First-principles data

| compound | symmetry | method | states at the Fermi level [per eV per atom] |
|---|---|---|---|
| Zr₄Co₃Ru | Pmmm, no. 47 | DFT-r2SCAN | 0.58 |
| VNi12In3 | P4/mmm | DFT-r2SCAN | 0.59 |
| AgTe | C2/m, no. 12 | r²SCAN+rVV10 | 0.32 |
| WPt₅ | Cmmm, no. 65 | DFT-r2SCAN | 0.83 |